DFT results

crystal & space group & case & theory & result \\
\hline
TiAl (titanium aluminide) & P6̄m2, no. 187 & -3% biaxial strain in the (0001) plane & r2SCAN meta-GGA & N(E) within ~0.2 eV of EF 0.941 states/eV per atom; avg. Fermi velocity vF 3.544 10⁵ m/s \\
ordered ZnS₀.₅Se₀.₅ & P4̄m2, no. 115 & +3% biaxial strain in the (001) plane, other dimensions held & LAK & E(ε) − E(0) 14.81 meV atom⁻¹; average in-plane normal stress (+ tensile, − compressive) 3.559 GPa \\
CoMo₂S₄ & C2/m, no. 12 & +1.5% biaxial strain in the (001) plane, other dimensions held & GFN1-xTB (tight binding) & N(E) within ~0.2 eV of EF 0.826 states/eV per atom; E(ε) − E(0) 5.188 meV atom⁻¹; average in-plane normal stress (+ tensile, − compressive) 2.807 GPa \\
Al₂GaN₃ & Immm, no. 71 & +2% biaxial strain in the (001) plane & SevenNet-l3i5+D3(BJ) (machine-learned potential) & volume per atom 8.9 Å^3/atom \\
AlNi₂W & Fm3̄m, no. 225 & at 16 GPa & DFT (PBEsol) & volume per atom 11.8 Å^3/atom \\
BaSrHfNbO6 & F-43m & - & DFT (PBE) & volume per atom 14.1 Å^3/atom \\
Nb₂TaP₃ & Cm, no. 8 & - & LAK & N(E) within ~0.2 eV of EF 0.156 states/eV per atom \\
antifluorite sodium selenide & Fm3̄m, no. 225 & +2% biaxial strain in the (110) plane & DFT (PBEsol) & static relative permittivity 7.5 \\